First-principles data

Compound & Symmetry & Case & Theory & Remark & Result \\
\hline
aminated monoclinic HfO$_2$(001) with 3.8 bridging NH$_2$ and 3.8 bridging OH per nm² & - & band of the bend of OH bonded to two Hf (the higher in wavenumber of 2 such; one mode per cell) at the reacting site after the step N-H* + SiMe3(NMe2) → N-SiMe3* + HNMe2, 1.1 nm² cell & r2SCAN+rVV10 & such values missed their lab check in r2SCAN+rVV10; the product may have lower forms & harmonic vibrational wavenumber ν̃ 1227 1/cm; ν̃_harm with H replaced by ²H 884 1/cm \\
Q³ α-cristobalite SiO$_2$(101) surface (4.9 SiOH nm⁻²) & - & band of the bend of OH bonded to Si (the lower in wavenumber of 2 such; 2 modes per cell) at the reacting site before the step Al-O-H* + HfCl4 → Al-O-HfCl3* + HCl (earlier: AlMe3 monomer binds at O-H and loses Me as CH4, then H2O replaces the grafted group's Me with OH, releasing CH4 (twice)), 1.6 nm² cell & rev-vdW-DF2 & such values missed their lab check in r2SCAN+rVV10; less sure, as it couples to atoms that were held & mean harmonic wavenumber weighted by IR intensity 830 1/cm \\
clean Mo(110) surface & - & band of the Al-C stretch of CH3 bonded to Al (one mode per cell) at the reacting site after the step AlMe3 → AlMe2* + Me*, 1.1 nm² cell & PBEsol & such values missed their lab check in r2SCAN+rVV10; the product may have lower forms & harmonic vibrational wavenumber ν̃ 624 1/cm \\
2×1-reconstructed (100) face of silicon with each row consisting of identically oriented NH$_2$–Si–Si–H dimers & - & band of the wag of NH2 bonded to Si (4 modes per cell) at the reacting site before the step N-H* + MoO2Cl2 → N-MoO2Cl* + HCl, 1.2 nm² cell & r2SCAN+rVV10 & - & mean harmonic wavenumber weighted by IR intensity 534 1/cm; ν̃_harm with H replaced by ²H 430 1/cm \\
adsorbate-free bixbyite-structure In$_2$O$_3$(111) & - & band of the Hf-Cl stretch of Cl bonded to Hf (mixed with the In-O stretch of O bonded to Hf and two In; the higher in wavenumber of 2 such; one mode per cell) at the reacting site after the step HfCl4 → HfCl3* + Cl*, 1.8 nm² cell & PBEsol & such values missed their lab check in r2SCAN+rVV10; the product may have lower forms & harmonic vibrational wavenumber ν̃ 376 1/cm \\
Ru(0001) surface with a (2×2) overlayer of O in hcp hollows at 0.25 ML coverage & - & band of the skeletal bend at N bonded to two C and two Ru (mixed with the antisymmetric Ru-N stretch of N bonded to two C and two Ru; the lower in wavenumber of 2 such; one mode per cell) at the reacting site after the step SiMe3(NMe2) → SiMe3* + NMe2*, 1.0 nm² cell & PBEsol & such values missed their lab check in r2SCAN+rVV10; the product may have lower forms & harmonic vibrational wavenumber ν̃ 424 1/cm \\
NH$_2$/NH-terminated β-Si$_3$N$_4$(0001) (6.0 NH$_2$ nm⁻², 6.0 NH nm⁻²) & - & band of the antisymmetric N-H stretch of hydrogen-bonded NH2 bonded to Si (one mode per cell) at the reacting site after the step Ru(chd)(CO)3 → Ru(chd)(CO)2* + CO (chd = 1,3-cyclohexadiene), 1.5 nm² cell & rev-vdW-DF2 & such values missed their lab check in r2SCAN+rVV10; the product may have lower forms & harmonic vibrational wavenumber ν̃ 3533 1/cm \\
theta-Al$_2$O$_3$ & C2/m & complex of a Hf atom occupying an Al lattice site and interstitial H ($\mathrm{Hf_{Al}}$–$\mathrm{H_{i}}$), charge -1, Cs symmetry, local vibrational mode: the highest of 3 & PBEsol at r2SCAN's lattice & - & harmonic wavenumber for a supercell of 100 lattice sites with single-k-point sampling 1656 1/cm \\
ZB AsGa & - & complex of a Be atom occupying a Ga lattice site and a Si atom occupying a Ga lattice site ($\mathrm{Be_{Ga}}$–$\mathrm{Si_{Ga}}$), charge 0, Cs symmetry, local vibrational mode: the 5th highest of 6 & r2SCAN & - & ω$_{harm}$ 369 1/cm; harmonic frequency with the defect's ²⁸Si replaced by ³⁰Si 359 1/cm \\
hexagonal La$_2$O$_3$ & P$\bar{3}$m1 & complex of a Hf atom occupying a La lattice site and a N atom occupying an O lattice site ($\mathrm{Hf_{La}}$–$\mathrm{N_{O}}$), charge 0, at a 4-fold site of O, C3v symmetry, local vibrational mode: the 3rd highest of 3, mostly of atoms other than the defect's N, 2-fold degenerate & HSE06 at r2SCAN's lattice & its lab check passed, but had no case like this; may lie within the host's longitudinal optical band & ω$_{harm}$ 573 1/cm \\